1. trigonal CaAg<sub>2</sub>Te<sub>2</sub> in P-3m1: phonons at Γ and the response to a field (r2SCAN) static relative permittivity supplied to AMSET 14.3, effective PO phonon energy ħω_PO 19 meV
2. tetragonal PrPd2O4 in I4_1/a: DFT-PBEsol (remark: 4f levels left out) calculated VBM–CBM gap 0.00 eV
3. orthorhombic CuMgO2 in Cmme: DFT-r2SCAN volume per atom 9.4 A^3/atom
4. hexagonal LuZn<sub>3</sub>N<sub>3</sub> in P6<sub>3</sub>/mmc: derived from AMSET without the carriers' screening of phonons (r2SCAN's bands fitted to HSE06's, with spin-orbit coupling), and from the phonons' Boltzmann equation (r2SCAN) p-type zT_max at 600 K with κ<sub>lat</sub> extrapolated from 300 K 0.1157
5. tetragonal CaScPd<sub>2</sub> in P4/mmm, temperature: 1200: PET-MAD, by classical dynamics at 300 K coefficient of linear thermal expansion (CLTE) at 300 K from MD simulations using a universal machine-learning potential 16.4 ×10⁻⁶ K⁻¹
6. cubic Sc<sub>4</sub>PtAl in F-43m, compare: mixture: LDA against the same mixture relaxed again E(compound) − E(competing-phase mixture) in DFT-LDA 19 meV/atom
7. chalcopyrite AgInSe2 in I-42d, (110) surface: r2SCAN+rVV10 valence band maximum below the vacuum level 5.85 eV
8. tetragonal Ta<sub>2</sub>Ga(321) in I4/mcm: DFT-r2SCAN workfunction 4.09 eV